Formula & Space group & System & Theory & Remark & Surface energy [J m-2] \\
\hline
(100) AgCd$_{2}$AlS$_{4}$ surface & I$\bar{4}$2m, #121 & 5.7 Å slab & PET-MAD-S 1.6 (machine-learned potential) & - & 0.71 \\
(11$\bar{2}$0) MgIn$_{2}$As$_{2}$ surface & P6$_{3}$/mmc, #194 & 8.1 Å slab & HSE12s & doubtful: it includes the strain energy of another functional's geometry & 0.58 \\
SrTiSn3 & P63/mmc & (11-20) surface, 3.5 Å film & HISS & doubtful: it includes the strain energy of another functional's geometry & 1.11 \\
(110) V$_{2}$MoCr surface & Fm$\bar{3}$m, #225 & 12.6 Å slab & r²SCAN & - & 2.98 \\
MnCoPtGa & F-43m & (110) surface, 4.2 Å film & r²SCAN & doubtful: it includes the strain energy of another functional's geometry & 1.74 \\
(010) Hg$_{2}$Zn$_{2}$S$_{3}$Se surface & Cm, #8 & 10.0 Å slab & TM & doubtful: it includes the strain energy of another functional's geometry & 0.30 \\
(11$\bar{2}$0) SrCaAu$_{2}$Sn$_{2}$ surface & P$\bar{3}$m1, #164 & 7.2 Å slab & HSE & doubtful: it includes the strain energy of another functional's geometry & 0.89 \\
(100) CaAu$_{2}$In$_{2}$ surface & I4/mmm, #139 & 8.6 Å slab & HSE & doubtful: it includes the strain energy of another functional's geometry & 0.71 \\
Ba2TaN3 & C2/c & (001) surface, 19.7 Å film & r2SCAN+SOC & doubtful: it includes the strain energy of another functional's geometry & 0.75 \\
Sc5PSe4 & I4/m & (100) surface, 4.3 Å film & PET-OMAD-S (machine-learned potential) & - & 1.00 \\
(101) Y$_{5}$PdIn$_{4}$ surface & P4/mmm, #123 & 13.8 Å slab & r2SCAN+D3(BJ) & - & 1.44 \\
Pd4As & P-421c & (101) surface, 7.6 Å film & r2SCAN+SOC & doubtful: it includes the strain energy of another functional's geometry & 1.46 \\
(11$\bar{2}$0) BaCo$_{2}$F$_{6}$ surface & P$\bar{3}$1m, #162 & 8.0 Å slab & r2SCAN+rVV10 & doubtful: it includes the strain energy of another functional's geometry & 0.66 \\
(11$\bar{2}$0) SrCu surface & R$\bar{3}$m, #166 & 6.4 Å slab & PET-MAD-S 1.6 (machine-learned potential) & - & 0.69 \\
ScInS2 & P63/mmc & (11-20) surface, 9.2 Å film & HSE & - & 0.57 \\
(100) La$_{2}$Y$_{2}$Ge$_{2}$O surface & I4/mmm, #139 & 4.5 Å slab & r²SCAN & - & 0.95 \\
(100) BaRu$_{2}$O$_{6}$ surface & Pbam, #55 & 6.0 Å slab & HSE & doubtful: it includes the strain energy of another functional's geometry & 0.62 \\
(010) ScBi$_{2}$AlO$_{6}$ surface & P2$_{1}$/c, #14 & 5.6 Å slab & GGA-PBEsol & - & 0.86 \\
(001) Hf$_{4}$ZrC$_{5}$ surface & I4/m, #87 & 9.2 Å slab & MACE-MPA-0 (machine-learned potential) & - & 2.03 \\
(110) Ta$_{8}$Sn surface & I4/mmm, #139 & 6.9 Å slab & HSE12s & doubtful: it includes the strain energy of another functional's geometry & 3.20 \\
(100) RuRh$_{8}$ surface & I4/mmm, #139 & 12.0 Å slab & GGA-PBEsol & - & 2.89 \\
MoAlSb & I4mm & (100) surface, 8.6 Å film & DFT-LDA & doubtful: it includes the strain energy of another functional's geometry & 2.19 \\
Ca2CdAsBi & Cmc21 & (100) surface, 4.5 Å film & MACE-MPA-0 (machine-learned potential) & - & 0.59 \\
(010) Ag$_{2}$H$_{2}$F$_{5}$ surface & Immm, #71 & 4.8 Å slab & GGA-PBEsol & - & 0.14 \\
(101) Nb$_{5}$W$_{4}$Al surface & P4/mmm, #123 & 6.4 Å slab & PET-MAD-S 1.6 (machine-learned potential) & - & 3.03 \\
Ta2Nb3Ru & Cmmm & (010) surface, 20.4 Å film & r²SCAN & - & 2.49 \\
(010) Tl$_{3}$SeF surface & P2$_{1}$/m, #11 & 8.4 Å slab & DFT-LDA & doubtful: it includes the strain energy of another functional's geometry & 0.27 \\
(11$\bar{2}$0) Ce$_{2}$O$_{2}$S surface & P$\bar{3}$m1, #164 & 5.9 Å slab & HSE & doubtful: it includes the strain energy of another functional's geometry & 0.93 \\
(10$\bar{1}$0) La$_{3}$In$_{2}$Ge surface & P$\bar{3}$m1, #164 & 14.0 Å slab & r²SCAN & - & 0.89 \\
(100) La$_{6}$AgGa surface & I4/mmm, #139 & 5.3 Å slab & HSE & doubtful: it includes the strain energy of another functional's geometry & 0.67 \\
(010) IrPdSi$_{2}$ surface & Pmc2$_{1}$, #26 & 12.1 Å slab & GGA-PBEsol & - & 2.10 \\
(100) In$_{3}$Ga$_{2}$As$_{3}$Sb$_{2}$ surface & Imm2, #44 & 4.3 Å slab & GGA-PBEsol & - & 0.42 \\